First-principles data

Task: estimate the r2SCAN+U+rVV10 result for MnGa2I6Cl2 [C2/m].
Answer: conduction-band effective mass 0.76 m₀

Task: estimate the DFT-r2SCAN result for Hg7O3Cl2 [Pbcm].
Answer: conduction-band effective mass 0.46 m₀

Task: estimate the r2SCAN+U result for orthorhombic Ni<sub>2</sub>La<sub>3</sub>SrO<sub>8</sub> [Amm2, no. 38].
Answer: conduction-band effective mass 1.60 m₀

Task: estimate the r2SCAN+rVV10 result for triclinic C<sub>14</sub>H<sub>11</sub>FN<sub>2</sub>OS [P-1, no. 2].
Answer: conduction-band effective mass 6.60 m₀